{"formula": "a free-standing (-111) film of 6 cation layers cut from monoclinic (P21/c) Hf0.5Zr0.5O2", "case": "Hf and Zr in alternate planes, bare, doped with 1 Zn for Hf and 1 O vacancy per 44 Å² cell, dopants in the outermost cation layer", "xc": "one-shot HSE06 on r2SCAN+rVV10 orbitals and geometries", "remark": "not checked against measurements; the k-mesh can miss a band edge", "depth of the valence band maximum below the vacuum level of the face near the dopants [eV]": 7.67, "ionisation energy of the far face [eV]": 7.58, "electron affinity (E_vac − EC), near-dopant face [eV]": 2.52, "electron affinity (E_vac − EC), far face [eV]": 2.43, "calculated VBM–CBM gap (counting any surface states) [eV]": 5.15}
{"formula": "isolated slab with 6 metal-atom layers built from bulk ferroelectric Pca21 ZrO2 in the (001) orientation", "case": "polar axis c, 1×2 cell, with 2 × (OH⁻ added on the positive face and H⁺ added on the negative face), doped with 2 La for Zr and 1 O vacancy per 53 Å² cell, dopants in the outermost cation layer at the polarization's positive face", "xc": "one-shot HSE06 on r2SCAN+rVV10 orbitals and geometries", "remark": "not checked against measurements; sensitive to the arrangement of H; the k-mesh can miss a band edge", "IP of the P+ surface [eV]": 6.83, "E_vac − E_VBM at the negative polar surface [eV]": 6.24, "depth of the conduction band minimum below the vacuum level of the positive polar face [eV]": 1.90, "Eea (negatively polarised face) [eV]": 1.30, "calculated VBM–CBM gap (counting any surface states) [eV]": 4.94}
{"formula": "substrate-free Hf0.5Zr0.5O2 film 8 cation layers thick, cut parallel to the (011) plane of the monoclinic P21/c crystal", "case": "Hf and Zr in alternate planes, with 1 × (O added as a peroxide) on each face per 38 Å² cell", "xc": "HSE06 on r2SCAN+rVV10 geometries", "remark": "not checked against measurements; the k-mesh can miss a band edge", "ionization energy of the surface with the higher vacuum level [eV]": 7.94, "E_vac − E_VBM at the surface with the lower E_vac [eV]": 7.77, "electron affinity Eea of the termination with the higher vacuum energy [eV]": 2.88, "lower-vacuum-level-side electron affinity [eV]": 2.71, "calculated VBM–CBM gap (counting any surface states) [eV]": 5.06}
{"formula": "substrate-free Hf0.5Zr0.5O2 film 6 cation layers thick, cut parallel to the (111) plane of the monoclinic P21/c crystal", "case": "Hf and Zr in alternate planes, bare, doped with 1 Sr for Hf and 1 O vacancy per 49 Å² cell, dopants in the second cation layer", "xc": "one-shot HSE06 on r2SCAN+rVV10 orbitals and geometries", "remark": "not checked against measurements; the k-mesh can miss a band edge", "depth of the valence band maximum below the vacuum level of the face near the dopants [eV]": 7.33, "ionisation energy of the far face [eV]": 7.68, "electron affinity (E_vac − EC), near-dopant face [eV]": 2.25, "electron affinity (E_vac − EC), far face [eV]": 2.60, "calculated VBM–CBM gap (counting any surface states) [eV]": 5.08}